Simulation summary

DFT-PBEsol predicts that a sheet of WTaSe2Te2 has a theoretical VBM–CBM gap of 0.00 eV.
DFT-PBE gives trigonal Ti2VCN2 in P3m1, #156 a D(E) averaged from about 0.2 eV below to about 0.2 eV above EF of 0.468 states/eV per atom, an isotropically averaged Drude plasma energy of 5.000 eV, a Drude ħω_p (ab-plane component) of 5.072 eV, a c-axis Drude plasma frequency of 4.851 eV, a ρ × λ (directional average) of 9.312 10⁻¹⁶ Ω m² and an in-plane ρλ product of 8.901 10⁻¹⁶ Ω m².
PBE+D3(BJ) gives monoclinic ZnTiO3 (zinc metatitanate) in C2/m, #12 (keeping the ZnSnO3 lattice) an electron effective mass m* of 1.40 mₑ.
AM05 predicts that MoNiCuAl in Pmmm has a theoretical VBM–CBM gap of 0.00 eV.
PET-OMat-S (machine-learned potential) gives hexagonal indium gallium aluminum sulfide In2GaAlS6 in P-6m2, #187 a volume of 21.4 Å³ per atom.
DFT-PBE predicts that orthorhombic tantalum niobium phosphide TaNbP2 in Imm2, #44 has a Hill shear modulus of 113.1 GPa, a Hill-averaged Young's modulus of 284.9 GPa, a polycrystalline Poisson's ratio ν (Hill average) of 0.259, an isotropic aggregate VP of 6.306 km s⁻¹, a shear sound speed (polycrystalline) of 3.596 km s⁻¹ and a θD^el of 472.8 K.
DFT-PBE predicts that trigonal TiSiC2 in P3m1, #156 (remark: doubtful) has an electron effective mass m* of 0.92 mₑ.
PET-OMat-S (machine-learned potential) predicts that trigonal Ge4SnC3 in P3m1, #156 (remark: without LO-TO splitting) has a highest phonon wavenumber at q = 0 (without LO–TO splitting) of 792 cm⁻¹.